First-principles data

Compound & Symmetry & Method & Equilibrium crystal shape (ECS) elongation & Flatness of the equilibrium crystal shape & Surface area fraction of the dominant form on the equilibrium crystal shape [%] & Wulff-averaged surface energy [J/m^2] & Energy of formation for a particle 5 nanometres in size [eV per atom] & Particle sphericity from the Wulff construction \\
\hline
orthorhombic In$_4$Te$_3$ & Pnnm, #58 & r²SCAN+rVV10 & 1.3 & 1.033 & 37 & 0.43 & -0.264 & 0.93 \\